DFT-PBEsol run on NaAg4I5 (I4/mmm) finished: volume = 27.7 Å³ per atom
DFT-PBEsol run on triclinic ordered TiSnTe1.5S0.5Se2 (P1, No. 1) finished: transverse speed of sound in a polycrystal = 1.285 km/s, elastic Debye temperature = 136.7 K
DFT-r2SCAN run on monoclinic GaIn2Pb3Sr2Zn2 (C2, No. 5) finished: volume = 27.5 Å³ per atom
MACE-MPA-0 (machine-learned potential) run on orthorhombic IrMo2Ni (Pmmm, No. 47) finished: bulk modulus = 270 GPa
CHGNet 0.3.0 (machine-learned potential) run on tetragonal BaNi2P2 (I4/mmm, No. 139), +3.6% (001) biaxial strain, out-of-plane dimension fixed finished: energy relative to the unstrained cell = 19.16 meV/atom, mean in-plane stress, positive in tension = 4.140 GPa
DFT-r2SCAN run on monoclinic Ca3Cd2P4 (C2/m, No. 12) (remark: without LO-TO splitting) finished: highest zone-center phonon frequency = 402 cm⁻¹
GAM run on monoclinic Cu2HgSSe3Si (Cm, No. 8) finished: volume = 23.8 Å³ per atom
DFT (LDA) run on BaNiZnH6 (P-6m2) finished: formation energy = -0.38 eV per atom